Simulation summary

1. the aqueous cleavage of the Si-O bond of Si(OH)3-OH by water, 4 further explicit waters, in pure water, associative path: ωB97M-V/C-PCM//B3LYP-D4 (remark: this method missed its lab check; the change with temperature is unreliable) log₁₀(k$_{TST}$/s⁻¹) per bond (pure H₂O, 80 °C) -3.2, log₁₀(k$_{TST}$/s⁻¹) per bond (pure H₂O, 160 °C) -2.3
2. gaseous Co(CO)2(NO)(OH2), name: aquadicarbonyl(nitrosyl)cobalt: B2GP-PLYP-D3(BJ)//ωB97X-D3(BJ) (remark: not checked against measurements; an electronic state is unsure) vertical IP 8.20 eV
3. isolated slab of 6 cation layers cleaved from bulk α-Al$_2$O$_3$ (corundum, R-3c) along the (11-20) plane, Miller indices refer to a 4.8 × 4.8 × 13.0 Å cell, 1 O per 36 Å² cell on each surface replaced by 2 Cl each: one-shot HSE06 on r2SCAN+rVV10 orbitals and geometries (remark: this method missed its lab check; the k-mesh can miss a band edge) depth of the bulk valence band maximum below the average of the two surface vacuum levels 9.15 eV
4. alpha-gallium nitride, nearest-neighbor $\mathrm{Li_{Ga}}$–$\mathrm{Al_{Ga}}$ pair, charge -1, spin 1/2, about C1 symmetry, nucleus: Ga with 4 N at 1.93 to 1.96 Å, 1.94 Å from the atom with the most spin, the lower in isotropic coupling's size of 2 such: PBEsol on HSE06 geometries (remark: the isotropic part lacks core polarization) gallium-69 contact hyperfine constant -67.9 MHz, ⁶⁹Ga anisotropic hyperfine parameter b (A∥ = a + 2b) 1.62 MHz
5. Cd-substituted GaAlAs$_2$ (P-4m2, 12.5% of the Al sublattice, dopant concentration 1.4×10²¹ cm⁻³), non-SOC calculation, ordered alloy host at its undoped r2SCAN lattice constants, periodic neutral impurity array: DFT-r2SCAN (remark: not checked against measurements) ε$_v$ − ε$_F$ for the undoped host with a jellium background at matched hole concentration 0.285 eV
6. non-crystalline In-Zn oxide of metal composition In:Zn = 2:1, In atom (bonded to 5 O; 2.55 Å from the defect) at interstitial H (charge -1; as a hydroxyl; nearest metals In at 2.4 Å, In at 2.5 Å, Zn at 2.6 Å, In at 2.7 Å and In at 2.8 Å): DFT-r2SCAN (remark: such values missed their lab check, which had only other elements; a learned potential made the glass; it may ionize in a larger cell; metals trap two of the electrons, and in HSE06 such forms are almost never as stable as charge +1; includes a lasting rearrangement of the glass) quadrupole coupling constant C_Q of ¹¹⁵In 98 MHz, η (EFG) 0.86
7. H–Si(111) (one Si–H bond per top-layer atom), Si atom (in SiH3; bonded to 3 H, and to Si of the surface) of reacted SiH2 (turned into SiH3 (with H from the slab, on Si)), areal coverage of 0.87 per square nanometer: r2SCAN+rVV10 (remark: other products may be lower) Si-H bond distance 1.49 Å, length of the Si–Si bond to the surface 2.34 Å, height above the topmost non-hydrogen atom of the adsorbate-free surface 2.4 Å
8. cubic indium phosphide (F-43m), As_P substitutional defect at a 30° Shockley partial with In core, Burgers vector 1/6⟨112⟩, line along ⟨110⟩, glide plane (111), core structure: glide set, with its core atoms paired along the line, one defect per 16.7 Å of line: DFT-r2SCAN (remark: this method missed its lab check in Si) defect–dislocation binding energy for q = 0, positive for attraction 0.10 eV
9. fourth intermediate in the aqueous cleavage of the Si-Ge bond of SiF3-Ge(GeH3)3 (a cluster model of SiGe) by F⁻, 3 further explicit waters, etchant at 1 mol/L, associative path; at this point: with the bond broken and a new group on the center: B3LYP-D4/C-PCM Si(central)–Ge(leaving) bond length 5.023 Å, internuclear separation R(Si–O) of the new bond 1.675 Å, entering group–reaction centre–leaving group bond angle 50 degrees
10. monoclinic ZrO2 (P21/c), Hf on Zr's site next to Mg on Zr's site, charge -1, spin 1/2, about C1 symmetry, nucleus: O with 1 Mg at 2.18 Å, 1 Zr at 2.20 Å and 1 Hf at 2.23 Å, with the most spin: PBEsol on HSE06 geometries (remark: this charge is never the stable one) isotropic hyperfine parameter a for ¹⁷O -21.6 MHz, ¹⁷O anisotropic HFCC A$_{aniso}$ (A∥ = A$_{iso}$ + 2A_aniso) -89.8 MHz, ¹⁷O nuclear quadrupole coupling e²Qq/h -9.95 MHz, spin-up minus spin-down electron count in the atom's Voronoi cell 0.621 electrons
11. SiFN(CH$_3$)$_2$ on the mixed cobalt/silicon-terminated CoSi$_2$ (110) surface: optB88-vdW//rev-vdW-DF2 (remark: the same calculation in rev-vdW-DF2 missed its lab check; the surface itself rearranges) formation energy w.r.t. CH$_4$(g), NH$_3$(g), SiH$_4$(g), HF(g) and H$_2$(g) -0.84 eV
12. gaseous Rh(acac)Cl2, acac: acetylacetonate: r2SCAN-D4//ωB97X-D3(BJ) S–T gap (E$_{singlet}$ − E$_{triplet}$) 23.7 kJ/mol
13. clean Ge(100)-p(2×2) with buckled dimers, C atom (bonded to H, C and S, and to Ge of the surface; one of 2 alike) of intact adsorbed thiophene, areal coverage of 0.78 per square nanometer: HSE06 ΔSCF on r2SCAN+rVV10 geometries (remark: not checked against measurements) core-level C 1s binding-energy shift (relative to C bonded to H, C and S in gaseous thiophene) -1.29 eV
14. reaction Cu(P(CH3)3)(acac)* → Cu(CH3C(O)CHC(CH2)O)(P(CH3)3)* + H* on Al/Cu-terminated η2-CuAl(001) (axes b < c < a), acac: acetylacetonate: harmonic transition-state theory on RPBE//rev-vdW-DF2 (remark: a bond is so stretched that an adsorbate may be little more than its pieces) log10 k$_b$ (s⁻¹ per site, unit coverages) at 300 °C 2.5
15. non-crystalline In-Zn oxide of metal composition In:Zn = 1:5, O atom (bonded to 1 In and 4 Zn; 3.63 Å from the defect) at an O vacancy holding one H (charge +1; as H on metal; the missing O was bonded to 2 In and 2 Zn; nearest metals Zn at 1.9 Å, In at 2.2 Å, In at 2.4 Å, Zn at 2.7 Å and Zn at 3.6 Å): HSE06 on r2SCAN geometries (remark: such values missed their lab check; a learned potential made the glass; the sign means little, as η is near 1) ¹⁷O quadrupole coupling C_Q (eQV_zz/h) 2.78 MHz
16. amorphous indium gallium zinc oxide with an atomic ratio of In:Ga:Zn = 1:2:1, O atom (bonded to 2 Ga and 1 Zn; 3.50 Å from the defect) at an O vacancy holding one H (charge -1; as H on metal; the missing O was bonded to 1 In, 1 Ga and 1 Zn; nearest metals Zn at 1.7 Å, Ga at 1.9 Å, In at 2.6 Å, Ga at 3.0 Å and Ga at 3.4 Å): HSE06 on r2SCAN geometries (remark: such values missed their lab check; a learned potential made the glass; it may ionize in a larger cell; metals trap two of the electrons, and in HSE06 such forms are almost never as stable as charge +1) ¹⁷O quadrupole coupling C_Q (eQV_zz/h) 5.26 MHz
17. bare Ru(0001) surface, Hf atom (bonded to O and 7 C, and to 3 Ru of the surface) of intact adsorbed Hf(MeCp)2Me(OMe), areal coverage of 0.63 per square nanometer: r2SCAN on r2SCAN+rVV10 geometries (remark: partly dissociated, with a bond stretched by over 18%; at best metastable, as a reacted form is lower) ground-state QTAIM charge of Hf 2.04 e, final-state Bader charge of Hf, including the core-hole charge 1.77 e, ΔN$_{Bader}$ of the adsorbate (core-hole state minus ground state, overestimates charge transfer) 1.04
18. cubic tantalum (Im-3m), vacancy-trapped nitrogen: r2SCAN+rVV10 on rescaled r2SCAN geometries (remark: not checked against measurements) common logarithm of the vacancy content per matrix atom that puts half of the N in N–vacancy complexes at 100 °C -5.4, common logarithm of the vacancy content per matrix atom that puts half of the N in N–vacancy complexes at 400 °C -3.4, common logarithm of the vacancy content per matrix atom that puts half of the N in N–vacancy complexes at 800 °C -2.5
19. amorphous SiOₓ with x = 1.75 (modelled as Si40O70), reaction Si-O + HCl → Si-Cl + H-O of one molecule with one Si-O bond, at one 1.63 Å bond picked as typical, with the attacked Si bonded to 4 O, and the leaving O to 2 Si at an angle of 137° to the bond: r2SCAN+rVV10 (remark: the glass is a bond-switching model) calculated zone-center band gap of the bare supercell before adding the molecule 4.81 eV, calculated supercell band gap at Γ with the unreacted molecule nearby 4.81 eV, calculated Γ-point band gap of the cell at the transition state 4.80 eV, calculated product-state energy gap of the cell at the Gamma point 4.78 eV
20. oxidation of the Ge–Ge bond in the germanium cluster model Ge(GeH$_3$)$_2$(OH)–GeH$_3$ by peracetic acid in aqueous solution, 3 extra explicit waters, c(etchant) = 1 mol/L, oxidation in one step: ωB97M-V/C-PCM//B3LYP-D4 (remark: this method missed its lab check) ΔG‡ relative to separated reactants for 2 Ge-O bonds forming, Ge-Ge bond breaking, O-O bond breaking and H transfer, 25 °C 123.7 kJ/mol
21. non-crystalline Ga-Zn oxide of metal composition Ga:Zn = 2:1, O atom (neighbours Ga at 1.85 Å (which has 5 O), Zn at 1.89 Å (4 O), Ga at 1.97 Å (4 O); 2.52 Å from the defect) at an O vacancy holding one H (charge +1; as H on metal; the missing O was bonded to 2 Ga and 1 Zn; nearest metals Ga at 1.6 Å, Zn at 1.9 Å, Ga at 2.1 Å, Zn at 3.4 Å and Zn at 3.7 Å): HSE06 on r2SCAN geometries (remark: such values missed their lab check; a learned potential made the glass) ¹⁷O quadrupole coupling C_Q (eQV_zz/h) 5.06 MHz, η (EFG) 0.57
22. orthorhombic palladium monosilicide (Pnma), freestanding nanowire (growth direction [010], diameter 0.47 nm), Pd$_2$Si$_2$ per period, 4 atoms in total: DFT-r2SCAN average change in bond distances from the unrelaxed bulk cut to the optimized geometry -7.5 %, max. NW cross-sectional width (nucleus to nucleus) 3.4 Å
23. non-crystalline Ga-Zn oxide of metal composition Ga:Zn = 5:1, Ga atom (bonded to 4 O; to 5 O without the defect; 2.64 Å from the defect) at an O vacancy holding two H (charge +2; as one H on metal and a hydroxyl; the missing O was bonded to 3 Ga; nearest metals Ga at 1.6 Å, Ga at 2.6 Å, Ga at 3.0 Å, Ga at 3.3 Å and Ga at 3.3 Å): DFT-r2SCAN (remark: such values missed their lab check; a learned potential made the glass) quadrupole interaction constant C_Q of the ⁷¹Ga nucleus 21.2 MHz, η (EFG) 0.67
24. reactant complex of the gas-phase abstraction Ru(PhEt)(chd) + F → Ru(cyclo[CH2CHCHCHCHCH])(PhEt) + HF, doublet; PhEt: ethylbenzene, chd: 1,3-cyclohexadiene: ωB97X-D3(BJ) r(C–H) of the scissile bond 1.10 Å, MBO of the C–H bond that breaks in the reaction 0.94, separation of the fluorine and hydrogen atoms between which the reaction forms a bond 3.55 Å, MBO(F–H) for the bond formed during the reaction 0.00